[r2SCAN+rVV10] RbBa₄Sb₃O (I4/mcm), (100)-oriented surface, terminated by 2 Ba, with Sb beneath, from the bulk band edges: ionization energy = 2.5 eV
[DFT (r2SCAN)] scandium titanium nitride ScTiN₂ (P4/mmm), (001)-oriented surface, ScN-terminated, with TiN beneath and, on the other side, TiN-terminated, with ScN beneath: mean surface energy = 1.47 J/m², mean tensile surface stress averaged over directions = 3.1 N/m
[hybrid DFT (HSE06)] O1-NiO₂, N incorporated on the O sublattice: transition level above valence band (0/-1) = 1.62 eV, transition level below conduction band (0/-1) = 0.87 eV
[r2SCAN with HSE06 band edges] Mg2HfO4 (C2/m), interstitial H: transition level above valence band (+1/-1) = 3.82 eV, transition level below conduction band (+1/-1) = 1.66 eV
[hybrid DFT (HSE06)] barium lanthanum platinum oxide BaLa₂PtO₅ (P4/mbm), (100)-oriented surface, La-terminated, with 2 O beneath, from the bulk band edges: electron affinity = 0.2 eV
[DFT (r2SCAN)] Sc₂O₂S (P6₃/mmc), (101̄2)-oriented surface, Sc-terminated, with O beneath: computed gap at face = 0.54 eV
[hybrid DFT (HSE06)] β-Si₃N₄ (P6₃/m), Mg incorporated on the Si sublattice neighboring a Si antisite on the N site: transition level above valence band (-1/-2) = 3.96 eV, transition level below conduction band (-1/-2) = 1.82 eV, transition level above valence band (-2/-3) = 4.25 eV, transition level below conduction band (-2/-3) = 1.53 eV
[hybrid DFT (HSE06)] columbite-type ZnV₂O₆, interstitial Zn: transition level above valence band (+2/+1) = 2.42 eV, transition level below conduction band (+2/+1) = 1.09 eV
[hybrid DFT (HSE06)] Cd₄SeS₃ (Pmn2₁), S antisite on the Cd site, crystallographic site 2a located at 0, 0.82, 0.48: transition level above valence band (-1/-2) = 1.86 eV, transition level below conduction band (-1/-2) = 0.18 eV
[r2SCAN+rVV10] bismuth sulfide BiS₂ (P2₁), (100)-oriented surface, Bi-terminated, with S beneath: outer atoms move out from slab middle (Bi) = -0.33 Å
[DFT (r2SCAN)] Y₁.₅Sc₄.₅WO₁₂ (R3̄), randomly substituted solid solution: mixing energy = 11.2 meV/atom, interaction parameter = 0.190 eV per shared site, density = 5.23 g/cm³, volume above Vegard's law = 0.4 %
[DFT (r2SCAN)] hafnium oxide HfO₂ (Pca2₁), Mg incorporated on the Hf sublattice neighboring Sr incorporated on the Hf sublattice: metastable transition level above valence band (-3/-4) = 1.22 eV
[DFT (r2SCAN)] cubic Sr₂Si, (331)-oriented surface, Sr-terminated, with Si beneath: filled surface states above valence top = 0.16 eV, tensile surface stress averaged over directions = 0.6 N/m
[hybrid DFT (HSE06)] alpha-Al₂O₃ (R3̄c), La incorporated on the Al sublattice neighboring Zr incorporated on the Al sublattice: binding energy (positive if they attract) (Fermi level at the valence band's top) = -0.23 eV, binding energy (positive if they attract) (Fermi level at mid-gap) = 0.37 eV, binding energy (positive if they attract) (between neutral defects) = 0.39 eV
[DFT (r2SCAN)] palladium selenide Pd₃Se₂ (R32), (011̄2)-oriented surface, terminated by a half layer of Se, with Pd beneath: work function = 5.1 eV
[r2SCAN with HSE06 band edges] Cu₆Zn₃Sn₃Se₄S₈ (Cm), Zn vacancy, Wyckoff 2a (0.51, 0, 0.51), at the chemical potential limit that most favors the defect (remark: further charges may be stable): formation energy with Fermi level in mid gap = 1.17 eV